Computed values

DFT (LDA) gives an isolated sheet of monoclinic HfZrSe$_{4}$ in C2/m, no. 12 (1 layer) a calculated lowest direct band-gap energy E$_{dir}$ of 0.372 eV.